DFT results

formula	space group	case	method	result
Cu2GeV	P4/mmm	-	GGA-PBEsol	crystallographic density Dx 8.244 g/cm³; average nearest-neighbor distance 2.543 Å; cell parameter a 3.596 Å; lattice constant c 3.903 Å; ⟨dNN⟩ (Cu site, 12-fold coordination) 2.617 Å
Al3Co	Pm-3m	+2.4% [111] uniaxial strain	SevenNet-l3i5 (machine-learned potential)	cell volume per atom 13.7 Å³ per atom